First-principles data

| formula | space group | case | functional | remark | result |
|---|---|---|---|---|---|
| monoclinic HfO$_{2}$ | #14 | complex formed by an interstitial copper atom and indium incorporated on the hafnium sublattice, charge +1, spin 1/2, about C1 symmetry, nucleus: Cu with 4 O at 1.90 to 1.93 Å, 1 In at 2.51 Å and 1 Hf at 2.58 Å, part of the defect and with the most spin | r2SCAN on HSE06 geometries | not checked against measurements | C$_{Q}$(⁶³Cu) 9.93 MHz |
| diamond-cubic Ge | Fd-3m | Cu on Ge's site, at the measured lattice, charge 0, spin 1/2, about Cs symmetry, nucleus: Cu with 4 Ge at 2.30 to 2.38 Å, part of the defect and with the most spin | HSE06 | not checked against measurements; probably depends on the cell's size; sensitive to the k-mesh; rough, as it's sensitive to the k-mesh | C$_{Q}$(⁶³Cu) 42.7 MHz; asymmetry of the EFG tensor 0.71 |
| sapphire (Al$_{2}$O$_{3}$) | - | complex formed by an interstitial copper atom and gallium incorporated on the aluminum sublattice, charge +2, spin 1/2, about C1 symmetry, nucleus: Cu with 6 O at 1.90 to 2.04 Å and 2 Al at 2.24 to 2.25 Å, part of the defect and with the most spin | PBEsol on HSE06 geometries | not checked against measurements | C$_{Q}$(⁶³Cu) -94.5 MHz |